First-principles data

At the DFT-HSE06 level, CoNiAs (F-43m) (remark: doubtful: a missing or small moment may come from starting with too little spin, or none) shows a N(E) within ~0.2 eV of E_F of 0.364 states/eV per atom. According to LAK, C15 Co₂Nb has a N(E) within ~0.2 eV of E_F of 1.403 states/eV per atom.